Crystal; Space group; Case; Functional; Remark; Defect formation energy [eV]
Ba2Pt5Ga4; Fmmm; neutral Pt vacancy (site 2 of 3), 33-atom cell, from the pure elements; r²SCAN+SOC; doubtful: it includes the strain energy of another functional's geometry; 1.54
double perovskite CaHe2ZrF6; -; neutral Zr vacancy defect (VZr), 40-atom cell, from the pure elements; r²SCAN; doubtful: the cell's symmetry or starting geometry may have kept it from a lower structure; 26.04